{"formula": "gaseous Ir(iPr-amd)(chd)", "case": "chd: 1,3-cyclohexadiene, iPr-amd: N,N'-diisopropylacetamidinato", "xc": "ωB97M-V//PBE0-D3(BJ)", "ground-state spin multiplicity": 1}
{"formula": "gaseous PdO(OH)⁻", "case": "anion of: hydroxooxopalladium", "xc": "ωB97M-V//ωB97X-D3(BJ)", "ground-state spin multiplicity": 3}
{"formula": "gaseous Sn(NEtMe)⁺", "case": "cation of: (ethylmethylamido)tin", "xc": "ωB97M-V//ωB97X-D3(BJ)", "ground-state spin multiplicity": 1}
{"formula": "gaseous WCl", "case": "name: tungsten monochloride", "xc": "ωB97M-V//ωB97X-D3(BJ)", "ground-state spin multiplicity": 6}
{"formula": "gaseous Co(EtCp)⁺", "case": "cation of: (ethylcyclopentadienyl)cobalt", "xc": "ωB97M-V//ωB97X-D3(BJ)", "ground-state spin multiplicity": 4}
{"formula": "gaseous W(Si(OSiH3)3)Cl4", "xc": "ωB97M-V//ωB97X-D3(BJ)", "ground-state spin multiplicity": 2}
{"formula": "gaseous MoCpCl2⁻", "case": "anion of: dichloro(cyclopentadienyl)molybdenum", "xc": "ωB97M-V//ωB97X-D3(BJ)", "ground-state spin multiplicity": 3}
{"formula": "gaseous PtF4", "case": "name: platinum tetrafluoride", "xc": "ωB97M-V//ωB97X-D3(BJ)", "ground-state spin multiplicity": 3}
{"formula": "gaseous Mn(iPrCp)2", "xc": "ωB97M-V//PBE0-D3(BJ)", "remark": "a ground state's spin is unsure", "ground-state spin multiplicity": 2}
{"formula": "gaseous Hf(OMe)", "case": "name: methoxohafnium", "xc": "ωB97M-V//ωB97X-D3(BJ)", "ground-state spin multiplicity": 2}
{"formula": "gaseous W(OMe)3⁻", "case": "anion of: trimethoxotungsten", "xc": "ωB97M-V//ωB97X-D3(BJ)", "ground-state spin multiplicity": 3}
{"formula": "gaseous InH", "xc": "ωB97M-V//PBE0-D3(BJ)", "ground-state spin multiplicity": 1}
{"formula": "gaseous RhCp(CO)(PH3)", "xc": "ωB97M-V//PBE0-D3(BJ)", "ground-state spin multiplicity": 1}
{"formula": "gaseous GaH(NH2)⁺", "case": "cation of: amidohydridogallium", "xc": "ωB97M-V//ωB97X-D3(BJ)", "ground-state spin multiplicity": 1}
{"formula": "gaseous Ni(Me-amd)2", "case": "Me-amd: N,N'-dimethylacetamidinate", "xc": "ωB97M-V//PBE0-D3(BJ)", "ground-state spin multiplicity": 1}
{"formula": "gaseous In(guan)", "case": "guan: N,N'-diisopropyl-2-dimethylamidoguanidinato", "xc": "ωB97M-V//PBE0-D3(BJ)", "ground-state spin multiplicity": 1}
{"formula": "gaseous CrCl", "xc": "ωB97M-V//PBE0-D3(BJ)", "ground-state spin multiplicity": 6}
{"formula": "gaseous Se(NH2)⁺", "case": "cation of: amidoselenium", "xc": "ωB97M-V//ωB97X-D3(BJ)", "remark": "spin-contaminated", "ground-state spin multiplicity": 1}
{"formula": "gaseous Y(iPr-fmd)", "case": "name: (N,N'-diisopropylformamidinato)yttrium", "xc": "ωB97M-V//ωB97X-D3(BJ)", "ground-state spin multiplicity": 1}
{"formula": "gaseous Mo(OB(OSiH3)2)Cl4", "xc": "ωB97M-V//ωB97X-D3(BJ)", "ground-state spin multiplicity": 2}
{"formula": "gaseous MoCp2F2", "case": "name: bis(cyclopentadienyl)difluoromolybdenum", "xc": "ωB97M-V//ωB97X-D3(BJ)", "ground-state spin multiplicity": 1}
{"formula": "gaseous Sn(dmp)2", "case": "dmp: 3-dimethylaminopropyl", "xc": "ωB97M-V//PBE0-D3(BJ)", "ground-state spin multiplicity": 1}
{"formula": "gaseous RuCl2Br2", "case": "name: dibromodichlororuthenium", "xc": "ωB97M-V//ωB97X-D3(BJ)", "ground-state spin multiplicity": 1}
{"formula": "gaseous CrF3⁺", "case": "cation of: chromium trifluoride", "xc": "ωB97M-V//ωB97X-D3(BJ)", "ground-state spin multiplicity": 3}
{"formula": "gaseous HCN", "case": "name: hydrogen cyanide", "xc": "ωB97M-V//ωB97X-D3(BJ)", "ground-state spin multiplicity": 1}
{"formula": "gaseous RhMeF2⁻", "case": "anion of: difluoro(methyl)rhodium", "xc": "ωB97M-V//ωB97X-D3(BJ)", "ground-state spin multiplicity": 2}
{"formula": "gaseous FeCl2(CO)2", "case": "name: dicarbonyldichloroiron", "xc": "ωB97M-V//ωB97X-D3(BJ)", "ground-state spin multiplicity": 5}
{"formula": "gaseous NH", "case": "name: imidogen", "xc": "ωB97M-V//ωB97X-D3(BJ)", "ground-state spin multiplicity": 3}
{"formula": "gaseous Re(O)H⁻", "case": "anion of: hydridooxorhenium", "xc": "ωB97M-V//ωB97X-D3(BJ)", "ground-state spin multiplicity": 4}
{"formula": "gaseous CoH2F⁺", "case": "rearranged, cation of: fluorodihydridocobalt", "xc": "ωB97M-V//ωB97X-D3(BJ)", "ground-state spin multiplicity": 4}
{"formula": "gaseous IrMeCl2", "case": "name: dichloro(methyl)iridium", "xc": "ωB97M-V//ωB97X-D3(BJ)", "ground-state spin multiplicity": 3}
{"formula": "gaseous ReF6⁻", "case": "anion of: rhenium hexafluoride", "xc": "ωB97M-V//ωB97X-D3(BJ)", "ground-state spin multiplicity": 3}